{"compound": "LaBeTiN3", "space_group": "P21/m", "method": "r2SCAN + SOC", "VB spin splitting [meV]": 0.00, "k-linear spin-splitting coefficient of the valence band [eV Å]": 0.00, "spin splitting of the conduction band [meV]": 0.00, "spin-splitting parameter α of the conduction band [eV Å]": 0.00}
{"compound": "KTlPtF6", "space_group": "P-31c", "method": "r2SCAN + SOC", "VB spin splitting [meV]": 0.00, "k-linear spin-splitting coefficient of the valence band [eV Å]": 0.00, "spin splitting of the conduction band [meV]": 0.00, "spin-splitting parameter α of the conduction band [eV Å]": 0.00}
{"compound": "Li3Ag(NO3)4", "space_group": "R32", "method": "r2SCAN + SOC", "VB spin splitting [meV]": 110, "spin splitting of the conduction band [meV]": 0.00}
{"compound": "Bi3W2SbO12", "space_group": "P1", "method": "r2SCAN + SOC", "VB spin splitting [meV]": 21, "spin splitting of the conduction band [meV]": 220, "spin-splitting parameter α of the conduction band [eV Å]": 0.70}
{"compound": "TlPd2Se3", "space_group": "P-3m1", "method": "r2SCAN + SOC", "VB spin splitting [meV]": 0.00, "k-linear spin-splitting coefficient of the valence band [eV Å]": 0.00, "spin splitting of the conduction band [meV]": 0.00, "spin-splitting parameter α of the conduction band [eV Å]": 0.00}
{"compound": "SrTeS3", "space_group": "Pnma", "method": "r2SCAN + SOC", "VB spin splitting [meV]": 0.00, "k-linear spin-splitting coefficient of the valence band [eV Å]": 0.00, "spin splitting of the conduction band [meV]": 0.00, "spin-splitting parameter α of the conduction band [eV Å]": 0.00}
{"compound": "RaAc2PdO5", "space_group": "P4/mbm", "method": "r2SCAN + SOC", "VB spin splitting [meV]": 0.00, "k-linear spin-splitting coefficient of the valence band [eV Å]": 0.00, "spin splitting of the conduction band [meV]": 0.00, "spin-splitting parameter α of the conduction band [eV Å]": 0.00}
{"compound": "Mg4B2S6O25", "space_group": "P-3", "method": "r2SCAN + SOC", "VB spin splitting [meV]": 0.00, "k-linear spin-splitting coefficient of the valence band [eV Å]": 0.00, "spin splitting of the conduction band [meV]": 0.00, "spin-splitting parameter α of the conduction band [eV Å]": 0.00}
{"compound": "Al(SO4)(OH)", "space_group": "C2/c", "method": "r2SCAN + SOC", "VB spin splitting [meV]": 0.00, "k-linear spin-splitting coefficient of the valence band [eV Å]": 0.00, "spin splitting of the conduction band [meV]": 0.00, "spin-splitting parameter α of the conduction band [eV Å]": 0.00}
{"compound": "YTa3O9", "space_group": "P1", "method": "r2SCAN + SOC", "VB spin splitting [meV]": 2, "spin splitting of the conduction band [meV]": 7, "spin-splitting parameter α of the conduction band [eV Å]": 0.15}
{"compound": "TlGeCl2F", "space_group": "P21/m", "method": "r2SCAN + SOC", "VB spin splitting [meV]": 0.00, "k-linear spin-splitting coefficient of the valence band [eV Å]": 0.00, "spin splitting of the conduction band [meV]": 0.00, "spin-splitting parameter α of the conduction band [eV Å]": 0.00}
{"compound": "Ra2Ca(BO3)2", "space_group": "C2/m", "method": "r2SCAN + SOC", "VB spin splitting [meV]": 0.00, "k-linear spin-splitting coefficient of the valence band [eV Å]": 0.00, "spin splitting of the conduction band [meV]": 0.00, "spin-splitting parameter α of the conduction band [eV Å]": 0.00}
{"compound": "Cs2Pb(SO4)2", "space_group": "R-3m", "method": "r2SCAN + SOC", "VB spin splitting [meV]": 0.00, "k-linear spin-splitting coefficient of the valence band [eV Å]": 0.00, "spin splitting of the conduction band [meV]": 0.00, "spin-splitting parameter α of the conduction band [eV Å]": 0.00}
{"compound": "Ag3VCl2F6", "space_group": "C2/m", "method": "r2SCAN + SOC", "VB spin splitting [meV]": 0.00, "k-linear spin-splitting coefficient of the valence band [eV Å]": 0.00, "spin splitting of the conduction band [meV]": 0.00, "spin-splitting parameter α of the conduction band [eV Å]": 0.00}
{"compound": "C10H14B2Cl4N2O4Pd", "space_group": "P-1", "method": "r2SCAN + SOC", "VB spin splitting [meV]": 0.00, "k-linear spin-splitting coefficient of the valence band [eV Å]": 0.00, "spin splitting of the conduction band [meV]": 0.00, "spin-splitting parameter α of the conduction band [eV Å]": 0.00}
{"compound": "Tl2Cu2ThSe4", "space_group": "C2/m", "method": "r2SCAN + SOC", "VB spin splitting [meV]": 0.00, "k-linear spin-splitting coefficient of the valence band [eV Å]": 0.00, "spin splitting of the conduction band [meV]": 0.00, "spin-splitting parameter α of the conduction band [eV Å]": 0.00}
{"compound": "LiInTeSe", "space_group": "Cc", "method": "r2SCAN + SOC", "VB spin splitting [meV]": 8, "k-linear spin-splitting coefficient of the valence band [eV Å]": 0.21, "spin splitting of the conduction band [meV]": 8, "spin-splitting parameter α of the conduction band [eV Å]": 0.36}
{"compound": "H5IO6", "space_group": "P21/c", "method": "r2SCAN + SOC", "VB spin splitting [meV]": 0.00, "k-linear spin-splitting coefficient of the valence band [eV Å]": 0.00, "spin splitting of the conduction band [meV]": 0.00, "spin-splitting parameter α of the conduction band [eV Å]": 0.00}
{"compound": "AgZnGaF6", "space_group": "P-31c", "method": "r2SCAN + SOC", "VB spin splitting [meV]": 0.00, "k-linear spin-splitting coefficient of the valence band [eV Å]": 0.00, "spin splitting of the conduction band [meV]": 0.00, "spin-splitting parameter α of the conduction band [eV Å]": 0.00}
{"compound": "Rb3KW2S8", "space_group": "P-3m1", "method": "r2SCAN + SOC", "VB spin splitting [meV]": 0.00, "k-linear spin-splitting coefficient of the valence band [eV Å]": 0.00, "spin splitting of the conduction band [meV]": 0.00, "spin-splitting parameter α of the conduction band [eV Å]": 0.00}
{"compound": "Pb3MgBr8", "space_group": "R-3m", "method": "r2SCAN + SOC", "VB spin splitting [meV]": 0.00, "k-linear spin-splitting coefficient of the valence band [eV Å]": 0.00, "spin splitting of the conduction band [meV]": 0.00, "spin-splitting parameter α of the conduction band [eV Å]": 0.00}
{"compound": "LaInBr4", "space_group": "R-3m", "method": "r2SCAN + SOC", "VB spin splitting [meV]": 0.00, "k-linear spin-splitting coefficient of the valence band [eV Å]": 0.00, "spin splitting of the conduction band [meV]": 0.00, "spin-splitting parameter α of the conduction band [eV Å]": 0.00}
{"compound": "RbPbSb", "space_group": "P63mc", "method": "r2SCAN + SOC", "VB spin splitting [meV]": 220, "spin splitting of the conduction band [meV]": 390}
{"compound": "C12H20N12Na2NiO18", "space_group": "P-1", "method": "r2SCAN + SOC", "VB spin splitting [meV]": 0.00, "k-linear spin-splitting coefficient of the valence band [eV Å]": 0.00, "spin splitting of the conduction band [meV]": 0.00, "spin-splitting parameter α of the conduction band [eV Å]": 0.00}